Calculated properties

amorphous TiO₂ at 4.1 OH per nm² with surface O-MoO₂Cl* formed via O-H* + MoO₂Cl₂ → O-MoO₂Cl* + HCl, reaction MoO2Cl* + H2 → MoHOCl(OH)*, surface cell area 1.46 nm², p = 10 Pa; transition-state theory on ωB97M-V//r²SCAN+rVV10 (remark: not checked against measurements; one patch of a glass that a learned potential made; the precursor's own reaction is doubtful; the product can fall back, so it assumes a further step that takes 1 s; with estimated vibrations); log10 of the net rate per site in s⁻¹, ignoring competing reactions (150 °C) -18.4; log10 of the net rate per site in s⁻¹, ignoring competing reactions (250 °C) -14.5; log10 of the net rate per site in s⁻¹, ignoring competing reactions (350 °C) -12.1; log10 of the net rate per site in s⁻¹, ignoring competing reactions (450 °C) -11.7
clean copper (111) surface, reaction toluidine → C7H8N* + H* (by N-H scission; toluidine = p-toluidine), surface cell area 0.88 nm², p = 10 Pa; transition-state theory on rev-vdW-DF2//r²SCAN+rVV10 (remark: this method missed its lab check on sticking probabilities; assumes that the H is carried off); log10 of the net rate per site in s⁻¹, ignoring competing reactions (150 °C) -5.2; log10 of the net rate per site in s⁻¹, ignoring competing reactions (250 °C) -4.4; log10 of the net rate per site in s⁻¹, ignoring competing reactions (350 °C) -3.9; log10 of the net rate per site in s⁻¹, ignoring competing reactions (450 °C) -3.4
clean ruthenium (0001) surface, reaction CHO2* + H2 → HCOOH + H* at a full inhibitor layer of HCOOH (bound by HCOOH → CHO2* + ½ H2; 7.6 per nm²), surface cell area 1.57 nm², p = 10 Pa; transition-state theory on optB88-vdW//r²SCAN+rVV10 (remark: r2SCAN+rVV10 missed its lab check on layers' densities and losses); log10 of the net rate per site in s⁻¹, ignoring competing reactions (150 °C) -6.6; log10 of the net rate per site in s⁻¹, ignoring competing reactions (250 °C) -4.9; log10 of the net rate per site in s⁻¹, ignoring competing reactions (350 °C) -3.8; log10 of the net rate per site in s⁻¹, ignoring competing reactions (450 °C) -2.9
Cu2O(100) with 5.6 bridging OH per nm² (a model of copper's native oxide), reaction O-H* + Si(nPr)(OMe)3 → O-Si(nPr)(OMe)2* + MeOH (Si(nPr)(OMe)3 = trimethoxy(propyl)silane), 1.43 nm² cell, gas at 10 Pa; transition-state theory on HSE06-D3(BJ)//r²SCAN+rVV10 (remark: r2SCAN+rVV10 missed its lab check on sticking probabilities); log10 of the net rate per site in s⁻¹, ignoring competing reactions (150 °C) -4.1; log10 of the net rate per site in s⁻¹, ignoring competing reactions (250 °C) -4.3; log10 of the net rate per site in s⁻¹, ignoring competing reactions (350 °C) -4.3; log10 of the net rate per site in s⁻¹, ignoring competing reactions (450 °C) -4.4
m-ZrO₂(1̄11) hydroxylated with 4.5 bridging OH nm⁻², reaction HfI4 → HfI3* + I*, surface cell area 1.33 nm², p = 10 Pa; transition-state theory on rev-vdW-DF2//r²SCAN+rVV10 (remark: this method missed its lab check on sticking probabilities; includes a rearrangement of the surface; the product can fall back, so it assumes a further step that takes 1 s); log10 of the net rate per site in s⁻¹, ignoring competing reactions (150 °C) -0.4; log10 of the net rate per site in s⁻¹, ignoring competing reactions (250 °C) -0.3; log10 of the net rate per site in s⁻¹, ignoring competing reactions (350 °C) -0.2; log10 of the net rate per site in s⁻¹, ignoring competing reactions (450 °C) -0.2
amorphous WO₃ with 4.1 × 10¹⁴ OH/cm² (model of W native oxide), reaction O-H* + MoOF4 → O-MoOF3* + HF, surface cell area 1.46 nm², p = 10 Pa; transition-state theory on r²SCAN+rVV10 (remark: this method missed its lab check on sticking probabilities; an unconfirmed saddle; an upper limit; one patch of a glass that a learned potential made; with estimated vibrations); log10 of the net rate per site in s⁻¹, ignoring competing reactions (150 °C) 4.1; log10 of the net rate per site in s⁻¹, ignoring competing reactions (250 °C) 3.9; log10 of the net rate per site in s⁻¹, ignoring competing reactions (350 °C) 3.7; log10 of the net rate per site in s⁻¹, ignoring competing reactions (450 °C) 3.5
amorphous Ta₂O₅ surface bearing 4.7 OH groups per nm², reaction [C5H7O2]* + Hf(NMe2)4 → NMe2* + [C5H7O2]Hf(NMe2)3* (Hf(NMe2)4 = tetrakis(dimethylamido)hafnium) at a full inhibitor layer of acetylacetone (enol) (bound by Hacac + OH* → C5H7O2* + H2O; 3.1 per nm²), less one molecule per cell,, surface cell area 1.27 nm², p = 10 Pa; transition-state theory on optB88-vdW//r²SCAN+rVV10 (remark: not checked against measurements; from a constrained structure, not a true saddle; one patch of a glass that a learned potential made; other bonds change too; the product can fall back, so it assumes a further step that takes 1 s; the slab has a lower form; with estimated vibrations); log10 of the net rate per site in s⁻¹, ignoring competing reactions (150 °C) 3.2; log10 of the net rate per site in s⁻¹, ignoring competing reactions (250 °C) -0.4; log10 of the net rate per site in s⁻¹, ignoring competing reactions (350 °C) -3.5
silicon (100) surface, 2×1 dimer reconstruction, with one hydrogen atom on each dimer atom, reaction MoO2Br2 → MoO2Br* + Br* (opening one of the surface's Si-Si bonds), surface cell area 1.18 nm², p = 10 Pa; transition-state theory on rev-vdW-DF2//r²SCAN+rVV10 (remark: this method missed its lab check on sticking probabilities; a lower path may exist; the product can fall back, so it assumes a further step that takes 1 s; with estimated vibrations); log10 of the net rate per site in s⁻¹, ignoring competing reactions (150 °C) -17.6; log10 of the net rate per site in s⁻¹, ignoring competing reactions (250 °C) -16.7; log10 of the net rate per site in s⁻¹, ignoring competing reactions (350 °C) -16.2; log10 of the net rate per site in s⁻¹, ignoring competing reactions (450 °C) -15.9
bare WC(0001), ending in W, reaction HfCl4 → HfCl3* + Cl*, surface cell area 0.88 nm², p = 10 Pa; transition-state theory on rev-vdW-DF2//r²SCAN+rVV10 (remark: this method missed its lab check on sticking probabilities; a higher saddle may lie on the way; a lower, reacted state exists; an upper limit; no saddle was found; the adsorbed molecule has a nearly broken bond); log10 of the net rate per site in s⁻¹, ignoring competing reactions (150 °C) 4.2; log10 of the net rate per site in s⁻¹, ignoring competing reactions (250 °C) 4.1; log10 of the net rate per site in s⁻¹, ignoring competing reactions (350 °C) 4.1; log10 of the net rate per site in s⁻¹, ignoring competing reactions (450 °C) 3.4
clean molybdenum (110) surface, reaction MoO2Cl2 → MoO2Cl* + Cl* at a full inhibitor layer of butylphosphonic acid (bound by BuPO3H2 → PC4H10O3* + ½ H2; 5.9 per nm²), less one molecule per cell,, surface cell area 1.54 nm², p = 10 Pa; transition-state theory on r²SCAN+rVV10 (remark: not checked against measurements; from a constrained structure, not a true saddle; other bonds change too; the adsorbed precursor is ionized, so this holds only at about one per cell; the product can fall back, so it assumes a further step that takes 1 s; the reference layer relaxed to a lower form; the top may be a constrained point on the way into the layer; with estimated vibrations); log10 of the net rate per site in s⁻¹, ignoring competing reactions (250 °C) -3.7; log10 of the net rate per site in s⁻¹, ignoring competing reactions (400 °C) -3.1; log10 of the net rate per site in s⁻¹, ignoring competing reactions (550 °C) -4.1
amorphous SiO₂ surface bearing 4.1 OH groups per nm², reaction [C2H3O2]* + Hf(OiPr)4 → OiPr* + [C2H3O2]Hf(OiPr)3 (Hf(OiPr)4 = tetraisopropoxohafnium) at a full inhibitor layer of acetic acid (bound by AcOH + OH* → C2H3O2* + H2O; 3.4 per nm²), less one molecule per cell,, surface cell area 1.45 nm², p = 10 Pa; transition-state theory on rev-vdW-DF2//r²SCAN+rVV10 (remark: not checked against measurements; an unconfirmed saddle; one patch of a glass that a learned potential made; the slab has a lower form; with estimated vibrations); log10 of the net rate per site in s⁻¹, ignoring competing reactions (150 °C) 1.3; log10 of the net rate per site in s⁻¹, ignoring competing reactions (250 °C) 0.1; log10 of the net rate per site in s⁻¹, ignoring competing reactions (350 °C) -0.8
amorphous Si3N4 with 4.3 NH2 and 4.3 NH per nm², reaction [C5HF6O2]* + Mo(CO)6 → [C5HF6O2]Mo(CO)5* + CO at a full inhibitor layer of hexafluoroacetylacetone (enol) (bound by Hhfac + NH2* → C5HO2F6* + NH3; 1.7 per nm²), 1.16 nm² cell, gas at 10 Pa; transition-state theory on HSE06-D3(BJ)//r²SCAN+rVV10 (remark: not checked against measurements; its edge-sharing tetrahedra may be unusually reactive; one patch of a glass that a learned potential made; the slab has a lower form; with estimated vibrations); log10 of the net rate per site in s⁻¹, ignoring competing reactions (150 °C) -17.0; log10 of the net rate per site in s⁻¹, ignoring competing reactions (250 °C) -13.8; log10 of the net rate per site in s⁻¹, ignoring competing reactions (350 °C) -11.6
amorphous HfO2 with 6.7 OH per nm², reaction O-H* + Hf(NMe2)4 → O-Hf(NMe2)3* + HNMe2 (Hf(NMe2)4 = tetrakis(dimethylamido)hafnium) at a full inhibitor layer of acetylacetone (enol) (bound by Hacac + OH* → C5H7O2* + H2O; 3.3 per nm²), less one molecule per cell,, 1.19 nm² cell, gas at 10 Pa; transition-state theory on rev-vdW-DF2//r²SCAN+rVV10 (remark: not checked against measurements; a surface atom is drawn up, over an unknown barrier; an unconfirmed saddle; one patch of a glass that a learned potential made; with estimated vibrations); log10 of the net rate per site in s⁻¹, ignoring competing reactions (150 °C) -16.2; log10 of the net rate per site in s⁻¹, ignoring competing reactions (250 °C) -14.4; log10 of the net rate per site in s⁻¹, ignoring competing reactions (350 °C) -13.1
Si0.5Ge0.5(100), with OH on each dimer's Si and H on its Ge, on alternate sides of the row, reaction OH* + aniline → NHPh* + H2O, surface cell area 1.22 nm², p = 10 Pa; transition-state theory on ωB97M-V//r²SCAN+rVV10 (remark: r2SCAN+rVV10 missed its lab check on sticking probabilities; one random arrangement of the alloy; with estimated vibrations); log10 of the net rate per site in s⁻¹, ignoring competing reactions (150 °C) -11.5; log10 of the net rate per site in s⁻¹, ignoring competing reactions (250 °C) -9.5; log10 of the net rate per site in s⁻¹, ignoring competing reactions (350 °C) -8.2; log10 of the net rate per site in s⁻¹, ignoring competing reactions (450 °C) -7.3
bare TiN(100), reaction C5H7O2* + H2 → Hacac + H* at a full inhibitor layer of acetylacetone (enol) (bound by Hacac → C5H7O2* + ½ H2; 3.4 per nm²), 1.78 nm² cell, gas at 10 Pa; transition-state theory on r²SCAN+rVV10 (remark: this method missed its lab check on layers' densities and losses); log10 of the net rate per site in s⁻¹, ignoring competing reactions (150 °C) -17.7; log10 of the net rate per site in s⁻¹, ignoring competing reactions (250 °C) -12.6; log10 of the net rate per site in s⁻¹, ignoring competing reactions (350 °C) -9.1; log10 of the net rate per site in s⁻¹, ignoring competing reactions (450 °C) -6.7
amorphous Al₂O₃ surface bearing 7.2 OH groups per nm², reaction O-H* + MoO2Br2 → O-MoO2Br* + HBr, surface cell area 1.11 nm², p = 10 Pa; transition-state theory on r²SCAN+rVV10 (remark: this method missed its lab check on sticking probabilities; includes a surface proton's move; one patch of a glass that a learned potential made; other bonds change too; the slab has a lower form); log10 of the net rate per site in s⁻¹, ignoring competing reactions (150 °C) 4.2; log10 of the net rate per site in s⁻¹, ignoring competing reactions (250 °C) 4.1; log10 of the net rate per site in s⁻¹, ignoring competing reactions (350 °C) 4.1; log10 of the net rate per site in s⁻¹, ignoring competing reactions (450 °C) 4.1
clean tungsten (110) surface, reaction [C5H13O2Si]* + Mo(CO)6 → [C5H13O2Si]Mo(CO)5* + CO at a full inhibitor layer of trimethoxy(propyl)silane (bound by Si(nPr)(OMe)3 → SiC5H13O2* + CH2O* + ½ H2; 2.0 per nm²), surface cell area 1.48 nm², p = 10 Pa; transition-state theory on r²SCAN+rVV10 (remark: not checked against measurements; an unconfirmed saddle; the separated products may be too high; with estimated vibrations); log10 of the net rate per site in s⁻¹, ignoring competing reactions (150 °C) -15.4; log10 of the net rate per site in s⁻¹, ignoring competing reactions (250 °C) -13.0; log10 of the net rate per site in s⁻¹, ignoring competing reactions (350 °C) -11.3